Simulation summary

With PBEsol, we obtain for rhombohedral Ta8NiC4S8 in R-3m, rhombohedral (+1% biaxial strain parallel to (0001), zero out-of-plane strain) an average nearest-neighbor distance of 2.295 Å, a d_min(S–first shell) of 2.370 Å and a maximum first-shell S–neighbour separation r_max of 2.519 Å.

Calculations on triclinic C4H8N2O2Se in P-1, triclinic (biaxially strained by +0.5% in the (010) plane) with r2SCAN+D3(BJ) yield a calculated minimum direct band gap of 2.678 eV.

Calculations on tetragonal YTiGe in P4/nmm, tetragonal with PBEsol yield an elastic stiffness coefficient c33 of 166.1 GPa, an elastic stiffness coefficient c44 of 53.94 GPa, a polycrystalline Poisson's ratio ν (Hill average) of 0.271, a vL (polycrystal) of 5.333 km/s, a polycrystalline shear wave velocity of 2.992 km/s and a Debye temperature derived from elastic moduli of 363.1 K.

With HSE06, we obtain for cubic TiTaCo6 in Fm-3m, cubic a calculated energy gap of 0.00 eV.

With LDA, we obtain for Ni2MoGe2Si4 in C222 (remark: doubtful: it includes the strain energy of another functional's geometry) an enthalpy of formation of -0.03 eV per atom.

With r2SCAN+rVV10, we obtain for orthorhombic Mo3Ru4Co in Cmm2, orthorhombic an enthalpy of formation of 0.16 eV per atom.

With PET-OMat-S (machine-learned potential), we obtain for trigonal Cs3BiAs6Se12 in P-3, trigonal an incompressibility of 9 GPa.

With PBEsol, we obtain for orthorhombic KO2Cl in Cmcm, orthorhombic a Debye temperature derived from elastic moduli of 234.5 K.

With rev-vdW-DF2, we obtain for trigonal Sn2V2SSe7 in P3m1, trigonal (in the unit cell of Ti2V2SSe7) a calculated energy gap of 0.00 eV.

With AK13, we obtain for rhombohedral InGa5BP7 in R3m, rhombohedral (remark: doubtful: the gap is so narrow that the bands may be inverted) a hole conductivity effective mass (directional harmonic mean) of 0.452 m_0.

With rVV10, we obtain for monoclinic C4H10Se in P21, monoclinic (at a pressure of 2 GPa) (remark: doubtful) a hole conductivity effective mass (directional harmonic mean) of 4.315 m_0.

With PBEsol+DMFT, we obtain for L12 Mn3Ge in Pm-3m, cubic a max. long-lived d moment (PM state) of 2.826 μB and a largest instantaneous d-electron local moment of 3.195 μB.

With PET-MAD-S 1.6 (machine-learned potential), we obtain for rhombohedral CaAu4Bi2 in R-3m, rhombohedral (remark: without LO-TO splitting) a highest-frequency Γ mode without LO–TO splitting of 181 cm-1.

With LDA, we obtain for tetragonal YCo2As2 in I4/mmm, tetragonal a mL (most magnetic element) of 0.042 μB, a polycrystalline Poisson's ratio ν (Hill average) of 0.282, a vL (polycrystal) of 5.560 km/s, a polycrystalline shear wave velocity of 3.061 km/s and a Debye temperature derived from elastic moduli of 413.3 K.

Calculations on trigonal Pt3SSe2Te3 in P3m1, trigonal with LAK (remark: doubtful: it includes the strain energy of another functional's geometry) yield an enthalpy of formation of -0.35 eV per atom.

With HSE06, we obtain for rhombohedral NiLi2Mn2O6 in R3, rhombohedral (remark: doubtful) a hole conductivity effective mass (directional harmonic mean) of 2.683 m_0.